First-principles data

We ran the study of a molecule's splitting in DFT (r²SCAN, on a path from the gas that only a learned potential relaxed) on the (010) surface of Y3GaO (Cmcm) (remark: on (010)) and found that its barrier to splitting gaseous H2 in r2SCAN is 0 eV.